Calculations on ordered Sr$_{0.25}$Ca$_{0.75}$Se [Cmmm] (calculated at 300 K) with r2SCAN+rVV10 yield a κ$_{ph}$ ∥ a of 10 W/m-K, a κ$_{ph}$ ∥ b of 8.8 W/m-K and a κ$_{L}$,c of 11 W/m-K.

Calculations on Ba3 In1 La1 O6 [R-3c] (calculated at 300 K) with DFT (r2SCAN) yield a κ$_{ph}$ ∥ a of 2.7 W/m-K, a κ$_{ph}$ ∥ b of 2.7 W/m-K and a κ$_{L}$,c of 4.9 W/m-K.

With r2SCAN+U, we obtain for 2H-AgCoO2 [P63/mmc] (at 600 K) a κ$_{L}$ of 34 W/m-K, an isotopically pure lattice thermal conductivity of 35 W/m-K, a phonon thermal conductivity for a grain size of 100 nm of 24 W/m-K, a thermal diffusivity of the lattice of 9.9 mm²/s, an isochoric volumetric heat capacity of 3.48 MJ/(m³ K) and an anharmonic linewidth/frequency (heat-capacity-weighted, %) of 0.98.

Calculations on MnVO4 [Imma] (at 600 K) with r2SCAN+U yield a κ$_{ph}$ ∥ a of 8.8 W/m-K, a κ$_{ph}$ ∥ b of 7.0 W/m-K and a κ$_{L}$,c of 2.3 W/m-K.

With DFT (r2SCAN), we obtain for B1 Ni2 [I4/mcm] (calculated at 600 K) (remark: metallic, and in good metals electrons carry most of the heat; by r2SCAN, their part is 90 W/(m K) at 300 K; the lattice part leaves out scattering by electrons, so may be too high) a κ$_{ph}$ ∥ a of 6.4 W/m-K, a κ$_{ph}$ ∥ b of 6.4 W/m-K and a κ$_{L}$,c of 6.8 W/m-K.

With r2SCAN+rVV10, we obtain for Al1 Ga1 Mg1 Se4 [I-4] (calculated at 600 K) a κ$_{L}$ of 3.6 W/m-K, an isotopically pure lattice thermal conductivity of 3.6 W/m-K, a phonon thermal conductivity for a grain size of 100 nm of 2.4 W/m-K, a thermal diffusivity of the lattice of 2.2 mm²/s, an isochoric volumetric heat capacity of 1.61 MJ/(m³ K) and an anharmonic linewidth/frequency (heat-capacity-weighted, %) of 2.1.

With r2SCAN+U, we obtain for Ca2 O8 V3 [C2/m] (calculated at 600 K) a κ$_{L}$ of 3.2 W/m-K, an isotopically pure lattice thermal conductivity of 3.2 W/m-K, a phonon thermal conductivity for a grain size of 100 nm of 2.7 W/m-K, a thermal diffusivity of the lattice of 1.0 mm²/s, an isochoric volumetric heat capacity of 3.18 MJ/(m³ K) and an anharmonic linewidth/frequency (heat-capacity-weighted, %) of 7.6.

Calculations on Mn2SiO4 [Pnma] (at 600 K) with r2SCAN+U yield a κ$_{L}$ of 2.2 W/m-K, an isotopically pure lattice thermal conductivity of 2.2 W/m-K, a phonon thermal conductivity for a grain size of 100 nm of 2.0 W/m-K, a thermal diffusivity of the lattice of 0.68 mm²/s, an isochoric volumetric heat capacity of 3.22 MJ/(m³ K) and an anharmonic linewidth/frequency (heat-capacity-weighted, %) of 6.3.

With r2SCAN+U, we obtain for F6 Mg1 Mn2 [R-3] (calculated at 300 K) a κ$_{L}$ of 3.0 W/m-K, an isotopically pure lattice thermal conductivity of 3.1 W/m-K, a phonon thermal conductivity for a grain size of 100 nm of 2.4 W/m-K, a thermal diffusivity of the lattice of 1.3 mm²/s, an isochoric volumetric heat capacity of 2.35 MJ/(m³ K) and an anharmonic linewidth/frequency (heat-capacity-weighted, %) of 5.7.

Calculations on Br1 In1 O1 [Pmmn] (calculated at 600 K) with r2SCAN+rVV10 yield a κ$_{ph}$ ∥ a of 3.2 W/m-K.

With r2SCAN+U, we obtain for Cr3 O8 P2 [P2$_{1}$/c] (calculated at 600 K) a κ$_{L}$ of 3.2 W/m-K, an isotopically pure lattice thermal conductivity of 3.2 W/m-K, a phonon thermal conductivity for a grain size of 100 nm of 2.7 W/m-K, a thermal diffusivity of the lattice of 1.0 mm²/s, an isochoric volumetric heat capacity of 3.07 MJ/(m³ K) and an anharmonic linewidth/frequency (heat-capacity-weighted, %) of 3.4.

With r2SCAN+U, we obtain for Fe1 Mg2 O6 Pt1 [R3] (calculated at 300 K) a κ$_{ph}$ ∥ a of 9.5 W/m-K, a κ$_{ph}$ ∥ b of 9.5 W/m-K and a κ$_{L}$,c of 8.5 W/m-K.